DFT results

compound & space group & system & functional & remark & isotropic ²⁷Al hyperfine coupling a [MHz] & axial ²⁷Al hyperfine coupling b (A∥ = a + 2b) [MHz] \\
\hline
wurtzite aluminum nitride & P6$_{3}$mc & pair made of a Sc-on-Al substitution and a vacant N site, charge 0, spin 1/2, about Cs symmetry, nucleus: Al with 4 N at 1.86 to 1.90 Å, 3.26 Å from the atom with the most spin, mean of 2 alike & r2SCAN on HSE06 geometries & the isotropic part lacks core polarization & 9.58 & 0.80 \\
α-aluminum oxide & R$\bar{3}$c & pair made of a Hf-on-Al substitution and a vacant O site, charge -2, spin 1/2, about C1 symmetry, nucleus: Al with 3 O at 1.92 to 2.08 Å, 2.63 Å from the atom with the most spin & HSE & the isotropic part lacks core polarization & 285 & 16.3 \\